rev-vdW-DF2 predicts that LiBiO₂ [P2₁/m, no. 11] has a mean distance from the Li site to its 2 nearest neighbours of 1.894 Å.